At the PET-MAD-S 1.6 (machine-learned potential) level, Y₆AgIn₅ (#65) (under uniaxial strain of +1.6% in the [001] direction) shows a volume of 26 A^3/atom. According to HSE06+D3(BJ), TiNb₃S₄Se₄ (#156) (under an applied pressure of 3 GPa) has a volume of 19 A^3/atom.